Relaxed structures from a DFT study of these cases:
- H2O adsorbed on a full inhibitor layer of N,N-dimethylaniline (bound by PhNMe2 → C8H10N* + ½ H2; 1.9 per nm²) on bare Ru(0001)
- the reaction C8H10N* + H2O → PhNMe2 + OH* at a full inhibitor layer of N,N-dimethylaniline (bound by PhNMe2 → C8H10N* + ½ H2; 1.9 per nm²) on bare Ru(0001)

They can include metastable forms and reference structures, such as a clean host or a free molecule. Learned potentials proposed many of the starting structures, and made any amorphous part.

A slab (C24H32N3ORu100), relaxed in r2SCAN+rVV10 with the first 50 atoms held:
160
Lattice="13.485 0 0 -6.7425 11.6784 0 0 0 27.5" pbc="T T F"
Ru 0 1.557 6
Ru 2.697 1.557 6
Ru 5.394 1.557 6
Ru 8.091 1.557 6
Ru 10.788 1.557 6
Ru -1.349 3.893 6
Ru 1.348 3.893 6
Ru 4.045 3.893 6
Ru 6.742 3.893 6
Ru 9.439 3.893 6
Ru -2.697 6.229 6
Ru 0 6.229 6
Ru 2.697 6.229 6
Ru 5.394 6.229 6
Ru 8.091 6.229 6
Ru -4.046 8.564 6
Ru -1.349 8.564 6
Ru 1.348 8.564 6
Ru 4.045 8.564 6
Ru 6.742 8.564 6
Ru -5.394 10.9 6
Ru -2.697 10.9 6
Ru 0 10.9 6
Ru 2.697 10.9 6
Ru 5.394 10.9 6
Ru 1.348 0.779 8.126
Ru 4.045 0.779 8.126
Ru 6.742 0.779 8.126
Ru 9.439 0.779 8.126
Ru 12.136 0.779 8.126
Ru 0 3.114 8.126
Ru 2.697 3.114 8.126
Ru 5.394 3.114 8.126
Ru 8.091 3.114 8.126
Ru 10.788 3.114 8.126
Ru -1.349 5.45 8.126
Ru 1.348 5.45 8.126
Ru 4.045 5.45 8.126
Ru 6.742 5.45 8.126
Ru 9.439 5.45 8.126
Ru -2.697 7.786 8.126
Ru 0 7.786 8.126
Ru 2.697 7.786 8.126
Ru 5.394 7.786 8.126
Ru 8.091 7.786 8.126
Ru -4.046 10.121 8.126
Ru -1.349 10.121 8.126
Ru 1.348 10.121 8.126
Ru 4.045 10.121 8.126
Ru 6.742 10.121 8.126
Ru 8.093 1.537 10.231
Ru -0.005 1.557 10.224
Ru 2.708 1.572 10.235
Ru 5.403 1.567 10.241
Ru 10.788 1.556 10.246
Ru 1.337 3.901 10.248
Ru 9.433 3.873 10.22
Ru -2.67 6.243 10.229
Ru 2.694 6.23 10.245
Ru 5.403 6.229 10.221
Ru 8.068 6.235 10.233
Ru -1.338 8.569 10.238
Ru 1.346 8.57 10.249
Ru 4.049 8.558 10.246
Ru -0.004 10.899 10.243
Ru -1.358 3.886 10.255
Ru 4.046 3.888 10.261
Ru 6.743 3.905 10.25
Ru 0.011 6.231 10.254
Ru 6.748 8.548 10.286
Ru -4.042 8.563 10.251
Ru -5.386 10.896 10.258
Ru -2.703 10.895 10.261
Ru 2.702 10.887 10.263
Ru 5.4 10.899 10.255
Ru 1.32 0.776 12.295
Ru 4.089 0.778 12.325
Ru 6.726 0.788 12.264
Ru 9.439 0.777 12.276
Ru 12.107 0.793 12.288
Ru 5.396 3.131 12.285
Ru 10.741 3.11 12.338
Ru 9.486 5.444 12.258
Ru -1.352 5.477 12.271
Ru 1.36 5.451 12.289
Ru 4.099 5.454 12.267
Ru -2.712 7.796 12.326
Ru 2.717 7.752 12.311
Ru -1.326 10.143 12.272
Ru 4.105 10.132 12.32
Ru 6.78 10.109 12.281
Ru 8.062 3.047 12.356
Ru -0.051 3.128 12.377
Ru 2.719 3.187 12.371
Ru 6.74 5.426 12.368
Ru 0.011 7.757 12.414
Ru 5.4 7.808 12.37
Ru 8.139 7.773 12.376
Ru -4.027 10.18 12.354
Ru 1.324 10.174 12.397
C 8.902 5.705 14.329
C 1.067 0.979 14.43
C 2.42 1.434 14.375
C 0.003 1.979 14.407
C 10.121 3.472 14.414
C 10.108 4.933 14.359
C 7.589 5.057 14.376
C -3.215 7.698 14.388
C 5.216 8.552 14.37
C 2.812 9.148 14.413
C -3.533 10.786 14.358
N 3.534 0.541 14.458
C 2.73 2.836 14.488
C 8.805 2.845 14.479
C 0.291 3.378 14.494
C 7.607 3.601 14.481
C 1.677 3.788 14.452
N 8.904 7.151 14.484
C 1.083 7.377 14.492
C 2.489 7.755 14.468
C 0.049 8.345 14.535
N 4.167 9.601 14.455
C 0.408 9.743 14.47
C 1.775 10.152 14.497
H -2.444 5.412 14.639
H 12.504 1.64 14.726
H 4.788 5.171 14.731
H 6.141 9.046 14.681
H -2.61 10.284 14.656
H 0.846 0.004 14.847
H 8.754 1.818 14.831
H 6.697 3.124 14.833
H 1.944 4.781 14.797
H -0.326 10.463 14.808
H 3.668 3.158 14.906
H -0.436 4.052 14.935
H 0.846 6.389 14.869
H 3.2 7.059 14.893
H -3.249 8.672 14.853
H 2.015 11.137 14.87
H 6.845 5.559 14.989
H -2.53 7.096 14.997
H -0.901 8.086 14.979
H 10.889 3.035 15.053
H 5.017 7.739 15.081
H -4.306 10.512 15.093
H 5.499 10.929 15.331
H 3.844 11.513 15.317
H 5.327 0.175 15.454
H 4.833 1.857 15.504
C 4.462 10.63 15.465
C 4.471 0.835 15.556
O 4.45 5.17 15.652
H 7.192 7.287 15.732
C 8.23 7.608 15.711
H 8.249 8.697 15.723
H 5.237 5.246 16.201
H 3.982 0.659 16.521
H 4.318 10.226 16.474
H 8.757 7.226 16.595

A slab (C24H32N3ORu100), relaxed in r2SCAN+rVV10 with the first 50 atoms held:
160
Lattice="13.485 0 0 -6.7425 11.6784 0 0 0 27.5" pbc="T T F"
Ru 0 1.557 6
Ru 2.697 1.557 6
Ru 5.394 1.557 6
Ru 8.091 1.557 6
Ru 10.788 1.557 6
Ru -1.349 3.893 6
Ru 1.348 3.893 6
Ru 4.045 3.893 6
Ru 6.742 3.893 6
Ru 9.439 3.893 6
Ru -2.697 6.229 6
Ru 0 6.229 6
Ru 2.697 6.229 6
Ru 5.394 6.229 6
Ru 8.091 6.229 6
Ru -4.046 8.564 6
Ru -1.349 8.564 6
Ru 1.348 8.564 6
Ru 4.045 8.564 6
Ru 6.742 8.564 6
Ru -5.394 10.9 6
Ru -2.697 10.9 6
Ru 0 10.9 6
Ru 2.697 10.9 6
Ru 5.394 10.9 6
Ru 1.348 0.779 8.126
Ru 4.045 0.779 8.126
Ru 6.742 0.779 8.126
Ru 9.439 0.779 8.126
Ru 12.136 0.779 8.126
Ru 0 3.114 8.126
Ru 2.697 3.114 8.126
Ru 5.394 3.114 8.126
Ru 8.091 3.114 8.126
Ru 10.788 3.114 8.126
Ru -1.349 5.45 8.126
Ru 1.348 5.45 8.126
Ru 4.045 5.45 8.126
Ru 6.742 5.45 8.126
Ru 9.439 5.45 8.126
Ru -2.697 7.786 8.126
Ru 0 7.786 8.126
Ru 2.697 7.786 8.126
Ru 5.394 7.786 8.126
Ru 8.091 7.786 8.126
Ru -4.046 10.121 8.126
Ru -1.349 10.121 8.126
Ru 1.348 10.121 8.126
Ru 4.045 10.121 8.126
Ru 6.742 10.121 8.126
Ru 8.093 1.536 10.226
Ru -0.005 1.557 10.222
Ru 2.708 1.57 10.236
Ru 5.403 1.567 10.237
Ru 10.789 1.556 10.244
Ru 1.338 3.901 10.244
Ru 6.743 3.901 10.239
Ru 9.435 3.873 10.217
Ru -2.668 6.244 10.23
Ru 8.071 6.234 10.232
Ru -1.34 8.569 10.234
Ru 1.346 8.568 10.25
Ru 4.047 8.559 10.247
Ru -0.004 10.894 10.242
Ru -1.357 3.888 10.253
Ru 4.046 3.881 10.263
Ru 0.013 6.231 10.255
Ru 2.693 6.231 10.259
Ru 5.41 6.236 10.25
Ru 6.748 8.548 10.284
Ru -4.041 8.563 10.251
Ru -5.387 10.896 10.258
Ru -2.703 10.893 10.262
Ru 2.702 10.887 10.258
Ru 5.401 10.899 10.253
Ru 1.316 0.776 12.296
Ru 4.092 0.774 12.326
Ru 6.723 0.789 12.258
Ru 9.44 0.779 12.271
Ru 12.109 0.792 12.284
Ru 5.413 3.102 12.27
Ru 10.748 3.112 12.334
Ru 1.349 5.448 12.286
Ru 4.076 5.447 12.289
Ru 6.786 5.419 12.349
Ru 9.489 5.441 12.258
Ru -1.351 5.48 12.271
Ru -2.715 7.797 12.328
Ru 2.705 7.766 12.309
Ru -1.323 10.137 12.272
Ru 4.101 10.137 12.315
Ru 6.778 10.114 12.28
Ru 8.066 3.043 12.356
Ru -0.056 3.127 12.378
Ru 2.719 3.157 12.366
Ru 0.01 7.754 12.428
Ru 5.401 7.828 12.378
Ru 8.138 7.772 12.373
Ru -4.029 10.181 12.356
Ru 1.325 10.179 12.393
C 8.891 5.697 14.329
C 1.057 1.008 14.429
C 2.414 1.452 14.367
C 0.001 2.016 14.415
C 10.144 3.479 14.408
C 1.689 3.818 14.419
C 10.108 4.941 14.357
C 7.58 5.038 14.393
H 4.964 6.186 14.373
C -3.236 7.701 14.388
C 5.177 8.57 14.403
C 2.774 9.198 14.407
C -3.561 10.795 14.364
N 3.52 0.549 14.462
C 8.838 2.834 14.465
C 2.737 2.855 14.48
C 0.3 3.412 14.485
C 7.63 3.576 14.476
H 5.006 4.675 14.492
N 8.887 7.144 14.477
C 1.022 7.438 14.497
C 2.435 7.807 14.457
C 0.001 8.419 14.535
N 4.137 9.634 14.451
C 0.377 9.812 14.459
C 1.748 10.209 14.493
H -2.451 5.432 14.637
H 12.504 1.688 14.748
H 1.959 4.819 14.743
O 4.411 5.425 14.665
H 6.111 9.08 14.66
H -2.646 10.285 14.671
H 8.8 1.807 14.82
H -3.285 8.677 14.848
H -0.35 10.547 14.783
H 0.834 0.039 14.858
H 3.669 3.144 14.934
H 6.74 3.076 14.851
H -0.418 4.098 14.923
H 0.785 6.461 14.901
H 3.126 7.12 14.921
H 1.995 11.195 14.858
H -2.549 7.109 15.004
H -0.955 8.176 14.976
H 10.913 3.055 15.056
H 6.875 5.488 15.091
H -4.345 10.529 15.09
H 4.993 7.857 15.224
H 5.477 10.959 15.321
H 3.829 11.561 15.287
H 4.923 1.815 15.426
C 4.435 10.672 15.45
H 5.224 0.096 15.576
C 4.444 0.85 15.569
H 7.162 7.271 15.707
C 8.195 7.608 15.692
H 8.199 8.696 15.688
H 3.911 0.83 16.527
H 4.279 10.282 16.463
H 8.717 7.243 16.585

A slab (C24H30N3Ru100), relaxed in r2SCAN+rVV10 with the first 50 atoms held:
157
Lattice="13.485 0 0 -6.7425 11.6784 0 0 0 27.5" pbc="T T F"
Ru 0 1.557 6
Ru 2.697 1.557 6
Ru 5.394 1.557 6
Ru 8.091 1.557 6
Ru 10.788 1.557 6
Ru -1.349 3.893 6
Ru 1.348 3.893 6
Ru 4.045 3.893 6
Ru 6.742 3.893 6
Ru 9.439 3.893 6
Ru -2.697 6.229 6
Ru 0 6.229 6
Ru 2.697 6.229 6
Ru 5.394 6.229 6
Ru 8.091 6.229 6
Ru -4.046 8.564 6
Ru -1.349 8.564 6
Ru 1.348 8.564 6
Ru 4.045 8.564 6
Ru 6.742 8.564 6
Ru -5.394 10.9 6
Ru -2.697 10.9 6
Ru 0 10.9 6
Ru 2.697 10.9 6
Ru 5.394 10.9 6
Ru 1.348 0.779 8.126
Ru 4.045 0.779 8.126
Ru 6.742 0.779 8.126
Ru 9.439 0.779 8.126
Ru 12.136 0.779 8.126
Ru 0 3.114 8.126
Ru 2.697 3.114 8.126
Ru 5.394 3.114 8.126
Ru 8.091 3.114 8.126
Ru 10.788 3.114 8.126
Ru -1.349 5.45 8.126
Ru 1.348 5.45 8.126
Ru 4.045 5.45 8.126
Ru 6.742 5.45 8.126
Ru 9.439 5.45 8.126
Ru -2.697 7.786 8.126
Ru 0 7.786 8.126
Ru 2.697 7.786 8.126
Ru 5.394 7.786 8.126
Ru 8.091 7.786 8.126
Ru -4.046 10.121 8.126
Ru -1.349 10.121 8.126
Ru 1.348 10.121 8.126
Ru 4.045 10.121 8.126
Ru 6.742 10.121 8.126
Ru 8.094 1.537 10.23
Ru -0.004 1.558 10.226
Ru 2.707 1.572 10.237
Ru 5.404 1.566 10.24
Ru 10.789 1.557 10.245
Ru 1.338 3.901 10.246
Ru 6.744 3.904 10.246
Ru 9.435 3.874 10.222
Ru -2.67 6.243 10.232
Ru 2.695 6.228 10.248
Ru 5.404 6.231 10.22
Ru 8.069 6.235 10.233
Ru -1.338 8.568 10.238
Ru 1.345 8.57 10.249
Ru 4.05 8.559 10.244
Ru -0.003 10.897 10.242
Ru -1.358 3.886 10.256
Ru 4.046 3.888 10.262
Ru 0.012 6.23 10.254
Ru 6.748 8.549 10.284
Ru -4.041 8.564 10.252
Ru -5.386 10.897 10.259
Ru -2.702 10.894 10.263
Ru 2.702 10.887 10.263
Ru 5.4 10.9 10.255
Ru 1.32 0.781 12.296
Ru 4.093 0.777 12.324
Ru 6.729 0.785 12.263
Ru 9.441 0.776 12.276
Ru 12.109 0.792 12.285
Ru 5.402 3.129 12.28
Ru 10.742 3.108 12.345
Ru 1.36 5.448 12.286
Ru 9.486 5.442 12.263
Ru -1.353 5.477 12.271
Ru 4.105 5.456 12.269
Ru -2.716 7.795 12.331
Ru 2.717 7.753 12.307
Ru -1.324 10.14 12.272
Ru 4.105 10.13 12.321
Ru 6.778 10.115 12.281
Ru 8.065 3.046 12.351
Ru -0.052 3.129 12.385
Ru 2.726 3.186 12.381
Ru 6.743 5.425 12.355
Ru 0.012 7.753 12.419
Ru 5.4 7.81 12.365
Ru 8.136 7.775 12.374
Ru -4.027 10.184 12.357
Ru 1.325 10.172 12.4
C 8.861 5.706 14.335
C 1.103 1.033 14.436
C 2.464 1.468 14.386
C 0.052 2.046 14.428
C 10.09 3.475 14.418
C 1.756 3.836 14.431
C 10.069 4.937 14.37
C 7.547 5.056 14.378
C -3.243 7.698 14.39
C 5.214 8.537 14.368
C 2.81 9.137 14.412
C -3.538 10.799 14.361
N 3.556 0.55 14.464
C 8.775 2.844 14.475
C 2.797 2.867 14.495
C 0.36 3.44 14.489
C 7.575 3.6 14.47
N 8.874 7.152 14.485
C 1.072 7.367 14.488
C 2.481 7.744 14.458
C 0.042 8.34 14.537
N 4.167 9.586 14.456
C 0.407 9.736 14.472
C 1.775 10.143 14.499
H -2.488 5.418 14.657
H 6.139 9.03 14.68
H -2.625 10.281 14.663
H -0.929 1.723 14.77
H 8.722 1.818 14.828
H 6.664 3.117 14.814
H 2.023 4.834 14.763
H -3.282 8.674 14.849
H -0.325 10.458 14.809
H 0.875 0.066 14.865
H 3.759 3.171 14.878
H -0.353 4.128 14.933
H 0.832 6.383 14.87
H 3.198 7.047 14.874
H 2.018 11.126 14.875
H 6.769 5.537 14.969
H -2.559 7.101 15.005
H -0.91 8.084 14.98
H 10.857 3.04 15.061
H 5.02 7.727 15.085
H -4.318 10.538 15.093
H 5.501 10.922 15.318
H 3.844 11.498 15.322
H 5.341 0.14 15.459
H 4.89 1.831 15.51
C 4.466 10.617 15.464
C 4.5 0.819 15.561
C 8.205 7.61 15.716
H 8.211 8.699 15.721
H 7.174 7.269 15.751
H 4.009 0.653 16.527
H 4.334 10.212 16.475
H 8.747 7.239 16.595

A slab (C16H21N2ORu100), relaxed in r2SCAN+rVV10 with the first 50 atoms held:
140
Lattice="13.485 0 0 -6.7425 11.6784 0 0 0 27.5" pbc="T T F"
Ru 0 1.557 6
Ru 2.697 1.557 6
Ru 5.394 1.557 6
Ru 8.091 1.557 6
Ru 10.788 1.557 6
Ru -1.349 3.893 6
Ru 1.348 3.893 6
Ru 4.045 3.893 6
Ru 6.742 3.893 6
Ru 9.439 3.893 6
Ru -2.697 6.229 6
Ru 0 6.229 6
Ru 2.697 6.229 6
Ru 5.394 6.229 6
Ru 8.091 6.229 6
Ru -4.046 8.564 6
Ru -1.349 8.564 6
Ru 1.348 8.564 6
Ru 4.045 8.564 6
Ru 6.742 8.564 6
Ru -5.394 10.9 6
Ru -2.697 10.9 6
Ru 0 10.9 6
Ru 2.697 10.9 6
Ru 5.394 10.9 6
Ru 1.348 0.779 8.126
Ru 4.045 0.779 8.126
Ru 6.742 0.779 8.126
Ru 9.439 0.779 8.126
Ru 12.136 0.779 8.126
Ru 0 3.114 8.126
Ru 2.697 3.114 8.126
Ru 5.394 3.114 8.126
Ru 8.091 3.114 8.126
Ru 10.788 3.114 8.126
Ru -1.349 5.45 8.126
Ru 1.348 5.45 8.126
Ru 4.045 5.45 8.126
Ru 6.742 5.45 8.126
Ru 9.439 5.45 8.126
Ru -2.697 7.786 8.126
Ru 0 7.786 8.126
Ru 2.697 7.786 8.126
Ru 5.394 7.786 8.126
Ru 8.091 7.786 8.126
Ru -4.046 10.121 8.126
Ru -1.349 10.121 8.126
Ru 1.348 10.121 8.126
Ru 4.045 10.121 8.126
Ru 6.742 10.121 8.126
Ru 8.097 1.543 10.238
Ru -0.007 1.562 10.246
Ru 2.701 1.565 10.241
Ru 5.395 1.56 10.244
Ru 10.79 1.561 10.242
Ru 6.742 3.893 10.244
Ru 9.441 3.871 10.228
Ru -2.676 6.24 10.226
Ru 2.7 6.219 10.248
Ru 5.401 6.23 10.226
Ru 8.071 6.226 10.233
Ru -1.338 8.572 10.238
Ru 1.347 8.566 10.235
Ru 4.053 8.555 10.249
Ru -5.384 10.904 10.243
Ru -1.359 3.889 10.251
Ru 1.353 3.895 10.261
Ru 4.047 3.894 10.258
Ru 0.014 6.229 10.262
Ru -4.035 8.568 10.251
Ru 6.737 8.559 10.275
Ru -2.692 10.896 10.264
Ru -0.007 10.899 10.254
Ru 2.699 10.89 10.275
Ru 5.396 10.897 10.263
Ru 1.348 0.842 12.267
Ru 4.069 0.794 12.297
Ru 6.708 0.773 12.282
Ru 9.44 0.78 12.285
Ru 12.141 0.815 12.292
Ru -0.001 3.12 12.303
Ru 2.7 3.138 12.309
Ru 5.36 3.093 12.295
Ru -1.34 5.448 12.278
Ru 1.361 5.396 12.319
Ru 4.084 5.412 12.284
Ru 6.742 5.416 12.348
Ru 9.494 5.447 12.276
Ru 2.721 7.734 12.311
Ru 8.122 7.742 12.335
Ru -2.723 7.806 12.328
Ru -0.018 7.767 12.346
Ru 4.09 10.124 12.322
Ru -4.08 10.164 12.327
Ru -1.373 10.164 12.299
Ru 6.819 10.169 12.315
Ru 8.073 3.055 12.353
Ru 10.793 3.102 12.385
Ru 5.413 7.822 12.369
Ru 1.343 10.149 12.36
O -5.378 10.261 14.062
C 8.855 5.784 14.343
C 10.11 3.577 14.442
C 10.075 5.04 14.398
C 7.557 5.102 14.38
C 1.271 7.081 14.395
C -3.325 7.859 14.37
C 5.214 8.568 14.377
C 2.795 9.028 14.401
N 4.118 9.572 14.443
H -5.339 11.15 14.445
C 8.812 2.919 14.494
C 7.598 3.65 14.485
N 8.825 7.233 14.483
C 2.607 7.613 14.453
C 0.132 7.933 14.494
C 0.34 9.354 14.474
C 1.654 9.924 14.489
H -2.494 5.544 14.688
H 1.151 6.027 14.659
H -3.439 8.886 14.714
H 6.114 9.095 14.685
H 8.781 1.893 14.848
H 6.694 3.156 14.828
H 3.39 6.959 14.808
H -0.488 9.992 14.781
H 6.752 5.582 14.933
H -0.786 7.545 14.912
H 1.777 10.906 14.924
H 10.906 3.138 15.043
H -2.625 7.363 15.056
H 5.039 7.755 15.092
H 5.358 11.019 15.272
H 3.657 11.46 15.286
C 4.351 10.635 15.435
C 8.159 7.662 15.731
H 8.112 8.747 15.727
H 7.152 7.261 15.794
H 4.257 10.233 16.451
H 8.746 7.31 16.589

A slab (C16H21N2ORu100), relaxed in r2SCAN+rVV10 with the first 50 atoms held:
140
Lattice="13.485 0 0 -6.7425 11.6784 0 0 0 27.5" pbc="T T F"
Ru 0 1.557 6
Ru 2.697 1.557 6
Ru 5.394 1.557 6
Ru 8.091 1.557 6
Ru 10.788 1.557 6
Ru -1.348 3.893 6
Ru 1.348 3.893 6
Ru 4.045 3.893 6
Ru 6.742 3.893 6
Ru 9.44 3.893 6
Ru -2.697 6.228 6
Ru 0 6.228 6
Ru 2.697 6.228 6
Ru 5.394 6.228 6
Ru 8.091 6.228 6
Ru -4.045 8.564 6
Ru -1.348 8.564 6
Ru 1.348 8.564 6
Ru 4.045 8.564 6
Ru 6.742 8.564 6
Ru -5.394 10.9 6
Ru -2.697 10.9 6
Ru 0 10.9 6
Ru 2.697 10.9 6
Ru 5.394 10.9 6
Ru 1.348 0.779 8.126
Ru 4.045 0.779 8.126
Ru 6.742 0.779 8.126
Ru 9.44 0.779 8.126
Ru 12.136 0.779 8.126
Ru 0 3.114 8.126
Ru 2.697 3.114 8.126
Ru 5.394 3.114 8.126
Ru 8.091 3.114 8.126
Ru 10.788 3.114 8.126
Ru -1.348 5.45 8.126
Ru 1.348 5.45 8.126
Ru 4.045 5.45 8.126
Ru 6.742 5.45 8.126
Ru 9.44 5.45 8.126
Ru -2.697 7.786 8.126
Ru 0 7.786 8.126
Ru 2.697 7.786 8.126
Ru 5.394 7.786 8.126
Ru 8.091 7.786 8.126
Ru -4.045 10.121 8.126
Ru -1.348 10.121 8.126
Ru 1.348 10.121 8.126
Ru 4.045 10.121 8.126
Ru 6.742 10.121 8.126
Ru 5.402 1.563 10.246
Ru 8.101 1.55 10.238
Ru 10.79 1.563 10.239
Ru 6.744 3.899 10.243
Ru 9.443 3.876 10.232
Ru -2.672 6.241 10.226
Ru 5.399 6.23 10.224
Ru 8.071 6.231 10.231
Ru -1.334 8.573 10.234
Ru 1.35 8.567 10.232
Ru 4.049 8.55 10.244
Ru 5.399 10.909 10.247
Ru 0.004 1.568 10.258
Ru 2.683 1.567 10.253
Ru -1.354 3.888 10.257
Ru 1.354 3.892 10.264
Ru 4.047 3.891 10.259
Ru 0.016 6.231 10.264
Ru 2.702 6.22 10.25
Ru -4.036 8.566 10.253
Ru 6.74 8.551 10.275
Ru -5.382 10.913 10.256
Ru -2.697 10.891 10.258
Ru -0.006 10.903 10.25
Ru 2.691 10.895 10.267
Ru 4.105 0.805 12.272
Ru 6.721 0.778 12.284
Ru 9.448 0.79 12.282
Ru 12.124 0.812 12.284
Ru 0.007 3.111 12.305
Ru 2.707 3.143 12.311
Ru 5.371 3.104 12.296
Ru -1.33 5.448 12.281
Ru 1.371 5.398 12.326
Ru 4.087 5.403 12.285
Ru 9.499 5.463 12.278
Ru 2.732 7.727 12.329
Ru -2.713 7.824 12.317
Ru -0.013 7.775 12.335
Ru 8.128 7.769 12.35
Ru 4.07 10.145 12.296
Ru 6.745 10.13 12.27
Ru -4.057 10.181 12.316
Ru -1.353 10.17 12.296
Ru 1.363 0.768 12.361
Ru 8.08 3.072 12.359
Ru 10.795 3.11 12.396
Ru 6.748 5.437 12.354
Ru 5.416 7.837 12.366
Ru 1.344 10.154 12.353
O -4.808 11.224 14.048
C 8.852 5.852 14.348
C 5.284 8.778 14.31
C 10.085 3.63 14.442
C 10.065 5.095 14.4
C 7.544 5.186 14.391
C 1.412 7.054 14.373
C -3.293 7.915 14.357
C 2.826 9.076 14.396
N 4.116 9.694 14.418
H 2.631 0.001 14.541
C 8.78 2.985 14.497
C 7.574 3.731 14.483
N 8.845 7.306 14.461
C 2.716 7.652 14.469
C 0.22 7.845 14.477
C 0.355 9.272 14.471
C 1.639 9.913 14.48
H 1.341 5.991 14.63
H 6.153 9.403 14.562
H -2.498 5.589 14.687
H -3.402 8.948 14.691
H 6.665 3.245 14.826
H 3.536 7.047 14.829
H -0.501 9.867 14.785
H 8.736 1.964 14.865
H -0.669 7.401 14.905
H 1.706 10.896 14.925
H 10.875 3.187 15.047
H 6.754 5.665 14.966
H -2.603 7.424 15.056
H 5.239 7.996 15.08
H 5.275 11.238 15.196
H 3.547 11.552 15.254
C 4.304 10.782 15.391
H 8.107 8.893 15.596
H 7.145 7.41 15.728
C 8.153 7.806 15.663
H 4.267 10.386 16.412
H 8.718 7.518 16.558
